Computed values

Formula  Space group  Method  Result
YAg2Sn2  I4/mmm  r2SCAN meta-GGA  electron occupation of the 5p subshell per tin atom 3.2; occupied Sn 5p band center relative to the Fermi level -3.20 eV
Nb1 Np1 O6 Tl1  P-31c  r²SCAN+U  electron occupation of the 5f subshell per neptunium atom 3.5; occupied Np 5f band centre relative to the VBM -1.98 eV; electron occupation of the 4d subshell per niobium atom 2.5; occupied Nb 4d band centre relative to the VBM -4.04 eV; electron occupation of the 2p subshell per oxygen atom 4.6; occupied O 2p band centre relative to the VBM -2.79 eV
C2H6N4NaO4P  C2/c  r²SCAN+rVV10  electron occupation of the 2p subshell per carbon atom 1.6; occupied C 2p band centre relative to the VBM -5.87 eV; electron occupation of the 3p subshell per phosphorus atom 1.3; occupied P 3p band centre relative to the VBM -5.79 eV; electron occupation of the 2p subshell per oxygen atom 4.9; occupied O 2p band centre relative to the VBM -2.41 eV
Fe5 Ni1 Rh6  Cmmm  r2SCAN meta-GGA  electron occupation of the 3d subshell per iron atom 6.4; occupied Fe 3d band center relative to the Fermi level -3.98 eV; electron occupation of the 3d subshell per nickel atom 8.7; occupied Ni 3d band center relative to the Fermi level -2.09 eV; electron occupation of the 4d subshell per rhodium atom 8.4; occupied Rh 4d band center relative to the Fermi level -3.14 eV
Co1 Fe3 Si4 Y2  P-4m2  r2SCAN meta-GGA  electron occupation of the 4d subshell per yttrium atom 2.2; occupied Y 4d band center relative to the Fermi level -2.82 eV; electron occupation of the 3d subshell per iron atom 6.9; occupied Fe 3d band center relative to the Fermi level -2.37 eV; electron occupation of the 3d subshell per cobalt atom 8.0; occupied Co 3d band center relative to the Fermi level -1.94 eV
CoNi2RhIr  P21/m  r2SCAN meta-GGA  electron occupation of the 3d subshell per cobalt atom 7.6; occupied Co 3d band center relative to the Fermi level -3.00 eV; electron occupation of the 3d subshell per nickel atom 8.8; occupied Ni 3d band center relative to the Fermi level -2.18 eV; electron occupation of the 4d subshell per rhodium atom 8.3; occupied Rh 4d band center relative to the Fermi level -3.12 eV
As1 Au5 Mg1  P4/mmm  r2SCAN meta-GGA  electron occupation of the 5d subshell per gold atom 9.7; occupied Au 5d band center relative to the Fermi level -4.69 eV; electron occupation of the 4s subshell per arsenic atom 1.9; occupied As 4s band center relative to the Fermi level -11.15 eV; electron occupation of the 4p subshell per arsenic atom 3.8; occupied As 4p band center relative to the Fermi level -4.09 eV
NH4CoPO4·H2O  Pnma  r²SCAN+U+rVV10  electron occupation of the 2p subshell per nitrogen atom 4.2; occupied N 2p band centre relative to the VBM -8.15 eV; electron occupation of the 1s subshell per hydrogen atom 0.4; occupied H 1s band centre relative to the VBM -8.36 eV; electron occupation of the 3d subshell per cobalt atom 7.2; occupied Co 3d band centre relative to the VBM -2.52 eV
K4 Pu1 Se8 Y3  R-3m  r²SCAN+rVV10  electron occupation of the 3p subshell per potassium atom 6.0; occupied K 3p band centre relative to the VBM -13.98 eV; electron occupation of the 4d subshell per yttrium atom 1.7; electron occupation of the 6d subshell per plutonium atom 2.1; electron occupation of the 5f subshell per plutonium atom 5.3; occupied Pu 5f band centre relative to the VBM -0.56 eV
B2 Rh5 Y2 Zn1  P4/mbm  r2SCAN meta-GGA  electron occupation of the 2p subshell per boron atom 2.4; occupied B 2p band center relative to the Fermi level -4.04 eV
Bi1 Cl6 Cu2  C2  r²SCAN+U+rVV10  electron occupation of the 6s subshell per bismuth atom 2.0; occupied Bi 6s band centre relative to the VBM -9.56 eV; electron occupation of the 6p subshell per bismuth atom 1.8; electron occupation of the 3d subshell per copper atom 9.6; occupied Cu 3d band centre relative to the VBM -2.50 eV; electron occupation of the 3p subshell per chlorine atom 5.5
SrMnNb2N4  Cmcm  r2SCAN meta-GGA  electron occupation of the 3d subshell per manganese atom 5.4; occupied Mn 3d band center relative to the Fermi level -3.13 eV; electron occupation of the 4d subshell per niobium atom 3.3; occupied Nb 4d band center relative to the Fermi level -4.24 eV; electron occupation of the 2p subshell per nitrogen atom 4.2; occupied N 2p band center relative to the Fermi level -4.85 eV
Pd1 Rh3 Sn4  Pm  r2SCAN meta-GGA  electron occupation of the 4d subshell per rhodium atom 8.5; occupied Rh 4d band center relative to the Fermi level -2.40 eV; electron occupation of the 4d subshell per palladium atom 9.3; occupied Pd 4d band center relative to the Fermi level -3.46 eV; electron occupation of the 5s subshell per tin atom 1.4; occupied Sn 5s band center relative to the Fermi level -7.58 eV
Hg1 Li4 Mg2 Tl1  P-4m2  r2SCAN meta-GGA  electron occupation of the 5d subshell per mercury atom 9.9; occupied Hg 5d band center relative to the Fermi level -7.64 eV; electron occupation of the 6s subshell per thallium atom 1.7; occupied Tl 6s band center relative to the Fermi level -6.75 eV; electron occupation of the 6p subshell per thallium atom 3.6; occupied Tl 6p band center relative to the Fermi level -1.74 eV
Mg2NiIr3Sn4  P-4m2  r2SCAN meta-GGA  electron occupation of the 3d subshell per nickel atom 8.9; occupied Ni 3d band center relative to the Fermi level -1.82 eV; electron occupation of the 5d subshell per iridium atom 8.3; occupied Ir 5d band center relative to the Fermi level -2.92 eV; electron occupation of the 5s subshell per tin atom 1.4; occupied Sn 5s band center relative to the Fermi level -8.40 eV
CaCrO4·H2O  Pbca  r2SCAN meta-GGA  electron occupation of the 3d subshell per chromium atom 3.9; occupied Cr 3d band centre relative to the VBM -3.46 eV; electron occupation of the 2p subshell per oxygen atom 4.8; occupied O 2p band centre relative to the VBM -2.11 eV; electron occupation of the 1s subshell per hydrogen atom 0.3; occupied H 1s band centre relative to the VBM -6.44 eV
Co1 Ho8 In3  P6_3mc  r2SCAN meta-GGA  electron occupation of the 5d subshell per holmium atom 2.1; occupied Ho 5d band center relative to the Fermi level -1.59 eV; electron occupation of the 3d subshell per cobalt atom 7.8; occupied Co 3d band center relative to the Fermi level -1.74 eV; electron occupation of the 5s subshell per indium atom 1.2; occupied In 5s band center relative to the Fermi level -5.91 eV
Ba1 Si1 Sn1 Zn2  I4mm  r2SCAN meta-GGA  electron occupation of the 5p subshell per tin atom 3.8; occupied Sn 5p band center relative to the Fermi level -2.75 eV; electron occupation of the 3p subshell per silicon atom 3.8; occupied Si 3p band center relative to the Fermi level -2.95 eV
C8H12Cl2CuN6  P2_1/c  r²SCAN+rVV10  electron occupation of the 3d subshell per copper atom 9.3; occupied Cu 3d band centre relative to the VBM -1.97 eV; electron occupation of the 2p subshell per carbon atom 2.7; occupied C 2p band centre relative to the VBM -5.49 eV; electron occupation of the 2p subshell per nitrogen atom 3.3; occupied N 2p band centre relative to the VBM -5.17 eV
Br5 Cs3 Cu1  I422  r²SCAN+U+rVV10  electron occupation of the 5p subshell per cesium atom 6.0; occupied Cs 5p band centre relative to the VBM -6.62 eV; electron occupation of the 3d subshell per copper atom 9.4; occupied Cu 3d band centre relative to the VBM -3.40 eV; electron occupation of the 4p subshell per bromine atom 5.7; occupied Br 4p band centre relative to the VBM -1.09 eV
Fe12 Sc1  I4/mmm  r2SCAN meta-GGA  electron occupation of the 3d subshell per scandium atom 1.9; occupied Sc 3d band center relative to the Fermi level -1.84 eV; electron occupation of the 3d subshell per iron atom 6.8; occupied Fe 3d band center relative to the Fermi level -2.38 eV
Ba2 Ga3 Zn6  P-62m  r2SCAN meta-GGA  electron occupation of the 4p subshell per gallium atom 3.4; occupied Ga 4p band center relative to the Fermi level -1.99 eV
La2NiO4  I4/mmm  r²SCAN+U  electron occupation of the 2p subshell per oxygen atom 4.9; occupied O 2p band centre relative to the VBM -2.95 eV
Br1 K1 O3 U1  Cmcm  r2SCAN meta-GGA  electron occupation of the 3p subshell per potassium atom 6.0; occupied K 3p band centre relative to the VBM -11.82 eV; electron occupation of the 6d subshell per uranium atom 1.7; occupied U 6d band centre relative to the VBM -3.47 eV; electron occupation of the 5f subshell per uranium atom 2.6; occupied U 5f band centre relative to the VBM -2.08 eV